Calculated properties

## VWAs4 (space group Cm)
r2SCAN results
volume: 16.6 Å³/atom

## Mg<sub>2</sub>Pd<sub>6</sub>B (space group Fm-3m, No. 225)
r2SCAN results
shear modulus: 55.9 GPa
elastic modulus (E): 149 GPa
Poisson's ratio: 0.34
crystal density: 8.87 g/cm3
bulk modulus B: 152 GPa
A<sub>U</sub>: 0.32

## Rb<sub>3</sub>TlO<sub>3</sub> (space group C2/m, No. 12)
r2SCAN shifted to the HSE06 gap results
optical absorption edge at 1 μm⁻¹ (direct transitions only): 2.78 eV
theoretical absorption onset relative to the band gap: 0.04 eV
optical absorption edge at 10 μm⁻¹ (direct transitions only): 3.26 eV
direct contribution to the absorption coefficient at 589 nm: 0.00 per μm
limiting efficiency of a 0.5-micrometre-thick solar cell based on the direct absorption spectrum: 7.3 %

## Ti<sub>3</sub>Nb<sub>3</sub>Au (space group P-1, No. 2)
r2SCAN results
total magnetic moment per atom: 0.09 μ_B/atom

## CrRh<sub>2</sub>Zn (space group Fm-3m, No. 225)
r2SCAN results
ΔE<sub>f</sub>: -0.32 eV atom⁻¹

## C10H19Br2N3 (space group P21)
r2SCAN+rVV10 results
distance to the convex hull: 118 meV per atom
cohesive energy E<sub>c</sub>: 4.29 eV atom⁻¹
crystal density: 1.66 g/cm3

## C<sub>13</sub>H<sub>15</sub>AlN<sub>2</sub> (space group P-1, No. 2)
r2SCAN+rVV10 results
d<sub>NN</sub>(H–C): 1.08 Å
d<sub>NN</sub>(N–C): 1.35 Å
d<sub>NN</sub>(N–Al): 1.91 Å

## SrLaPt<sub>2</sub>As<sub>2</sub> (space group P-3m1, No. 164)
r2SCAN results
avg. Bader vol. (Sr): 18.6 Å^3
avg. Bader vol. (La): 20.9 Å^3
avg. Bader vol. (Pt): 26.2 Å^3
avg. Bader vol. (As): 23.5 Å^3

## heptascandium decachloride (Sc<sub>7</sub>Cl<sub>10</sub>) (space group C2/m, No. 12)
HSE06 results
theoretical smallest direct gap: 0.53 eV

## MgZnAl4 (space group Pmmm)
r2SCAN results
real permittivity ε′ at 633 nm: -41
imaginary part of the dielectric function at 633 nm: 31

## PdPtAuIn (space group F-43m, No. 216)
r2SCAN results
CIELAB lightness L*: 79
colour parameter a*: 2
CIELAB b*: 8
CIELAB chroma C*: 8

## Ta3Nb4Au (space group Pmmm)
r2SCAN results
single-crystal elastic constant C44: 45.3 GPa
single-crystal elastic constant C55: 58.9 GPa
single-crystal elastic constant C66: 58.3 GPa

## Ti<sub>2</sub>TaAuC (space group P4/mmm, No. 123)
r2SCAN results
interband part of Im ε(ω) at a photon energy of 3 eV: 11
interband part of Im ε(ω) at a photon energy of 5 eV: 10

## La<sub>12</sub>MgCo<sub>6</sub> (space group Im-3, No. 204)
r2SCAN results
crystal density: 6.32 g/cm3

## La<sub>5</sub>AgAl<sub>4</sub> (space group P4/mmm, No. 123)
r2SCAN results
width of the hyperbolic frequency range: 0.00 eV
⟨ε<sub>2</sub>^inter⟩ (800–2500 nm): 39

## HfVO<sub>4</sub>F (space group C2/m, No. 12)
r2SCAN results
avg. Bader vol. (Hf): 9.6 Å^3
avg. Bader vol. (V): 7.6 Å^3
avg. Bader vol. (O): 14.7 Å^3
avg. Bader vol. (F): 14.1 Å^3